{"formula": "Hf at the Σ5 (310)[001] symmetric tilt grain boundary in bcc Mo", "case": "substituting for Mo 2.1 Å from the boundary plane, one solute atom per 0.78 nm²", "xc": "DFT-r2SCAN", "remark": "this method missed its lab check", "impurity segregation energy with respect to the substitutional position in bulk Mo (negative = attractive) [eV]": 0.11}